Computed values

According to RPBE + transition-state theory with r2SCAN vibrations, LaSi2 (space group I41/amd) (stoichiometric crystal) (remark: the same calculation in r2SCAN missed its lab check on diffusion in compounds; leaves out a mechanism that could be faster; a lower path may exist) has a Arrhenius activation energy at 300 °C of the net-transport (not tracer) diffusivity of La (along c) of 3.16 eV, a log10 of the net-transport (not tracer) diffusivity of La in cm²/s at 100 °C (along c) of -43.2, a log10 of the net-transport (not tracer) diffusivity of La in cm²/s at 300 °C (along c) of -28.3 and a log10 of the net-transport (not tracer) diffusivity of La in cm²/s at 400 °C (along c) of -24.1.